Simulation summary

r²SCAN run on Ce2GeTaN5 (space group No. 36) finished: nearest neighbours (Ge–N) = 1.86 Å, nearest neighbours (Ta–N) = 1.97 Å, nearest neighbours (Ce–N) = 2.39 Å
r²SCAN run on Ca4MgAl2 (space group No. 166) finished: nearest neighbours (Ca–Al) = 3.17 Å, nearest neighbours (Ca–Mg) = 3.32 Å
r²SCAN run on Pu2O3 (space group P-3m1) finished: nearest neighbours (Pu–O) = 2.31 Å
r²SCAN run on ZrTi2Ni2Pd2As4 (space group No. 6) finished: nearest neighbours (Ni–As) = 2.33 Å, nearest neighbours (Pd–As) = 2.43 Å, nearest neighbours (Ti–As) = 2.60 Å, nearest neighbours (Zr–As) = 2.60 Å
r2SCAN+rVV10 run on C7NBrF4 (space group Pna21) finished: nearest neighbours (C–N) = 1.16 Å, nearest neighbours (C–F) = 1.33 Å, nearest neighbours (C–C) = 1.38 Å, nearest neighbours (C–Br) = 1.86 Å
r²SCAN run on KHg2PdF8 (space group P-1) finished: nearest neighbours (Pd–F) = 1.96 Å, nearest neighbours (Hg–F) = 2.05 Å, nearest neighbours (K–F) = 2.62 Å
r2SCAN+rVV10 run on C16H17ClO4 (space group P-1) finished: nearest neighbours (C–H) = 1.08 Å, nearest neighbours (C–O) = 1.36 Å, nearest neighbours (C–C) = 1.38 Å, nearest neighbours (C–Cl) = 1.74 Å
r²SCAN run on Zr5CuAl2 (space group No. 55) finished: nearest neighbours (Zr–Cu) = 2.77 Å, nearest neighbours (Zr–Al) = 2.89 Å
r²SCAN run on CaRh4In (space group No. 216) finished: nearest neighbours (Rh–Rh) = 2.61 Å, nearest neighbours (Ca–Rh) = 3.07 Å, nearest neighbours (Rh–In) = 3.07 Å
r²SCAN run on AgSnSeF (space group No. 129) finished: nearest neighbours (Sn–F) = 2.50 Å, nearest neighbours (Ag–Se) = 2.79 Å
r²SCAN run on K2Ag2PbF6 (space group No. 12) finished: nearest neighbours (Ag–F) = 2.17 Å, nearest neighbours (Pb–F) = 2.43 Å, nearest neighbours (K–F) = 2.61 Å
r²SCAN run on ZrTiAl4 (space group F-43m) finished: nearest neighbours (Al–Al) = 2.61 Å, nearest neighbours (Ti–Al) = 3.06 Å, nearest neighbours (Zr–Al) = 3.06 Å
r²SCAN run on TlMnPaO6 (space group No. 149) finished: nearest neighbours (Mn–O) = 1.92 Å, nearest neighbours (Pa–O) = 2.20 Å, nearest neighbours (Tl–O) = 2.23 Å
r2SCAN+rVV10 run on K2AuInCl6 (space group No. 1) finished: nearest neighbours (Au–Cl) = 2.28 Å, nearest neighbours (In–Cl) = 2.45 Å, nearest neighbours (K–Cl) = 3.09 Å
r2SCAN+U+rVV10 run on Cd5MnCl12 (space group No. 12) finished: nearest neighbours (Mn–Cl) = 2.56 Å, nearest neighbours (Cd–Cl) = 2.63 Å
r²SCAN run on AcIrH4 (space group No. 15) finished: nearest neighbours (Ir–H) = 1.66 Å, nearest neighbours (Ac–H) = 2.65 Å
r²SCAN run on GdGaF6 (space group No. 148) finished: nearest neighbours (Ga–F) = 1.89 Å, nearest neighbours (Gd–F) = 2.23 Å
r2SCAN+U run on RbSrNpCl6 (space group No. 163) finished: nearest neighbours (Np–Cl) = 2.77 Å, nearest neighbours (Sr–Cl) = 2.90 Å, nearest neighbours (Rb–Cl) = 3.32 Å
r²SCAN run on ScZn3 (space group No. 225) finished: nearest neighbours (Sc–Zn) = 2.73 Å, nearest neighbours (Zn–Zn) = 2.73 Å
r²SCAN run on Nb3S (space group No. 121) finished: nearest neighbours (Nb–S) = 2.50 Å
r²SCAN run on Ca3Ti2O7 (space group No. 60) finished: nearest neighbours (Ti–O) = 1.89 Å, nearest neighbours (Ca–O) = 2.28 Å
r²SCAN run on CsRb2MnH6 (space group No. 225) finished: nearest neighbours (Mn–H) = 1.66 Å, nearest neighbours (Cs–H) = 2.80 Å, nearest neighbours (Rb–H) = 3.20 Å
r²SCAN run on La2Pd3Si (space group No. 25) finished: nearest neighbours (Pd–Si) = 2.42 Å, nearest neighbours (Pd–Pd) = 2.71 Å, nearest neighbours (La–Pd) = 3.10 Å
r²SCAN run on Ni4Au3 (space group No. 139) finished: nearest neighbours (Ni–Ni) = 2.39 Å, nearest neighbours (Ni–Au) = 2.68 Å